Computed values

Crystal	Space group	Case	Theory	Remark	Result
C₂N₃Nb₄V	Amm2	Va_N⁰ (site 3 of 3), 50-atom supercell, referenced to the pure elements	SevenNet-l3i5 (machine-learned potential)	-	defect formation enthalpy ΔHf 2.09 eV
FeGe₂Nb	P4/nmm	-	r2SCAN meta-GGA	-	magnetic moment per atom 0.73 μ_B/atom
Ag₂Al₇	P3̄1m	-	optB88-vdW	doubtful	electronic density of states near the Fermi level (within about 0.2 eV) 0.309 states/eV per atom
GeNTi₂	R3̄m	Vac_N⁰, simulation box of 28 atoms	GAM	-	electronic density of states near the Fermi level (within about 0.4 eV) 0.731 states/eV per atom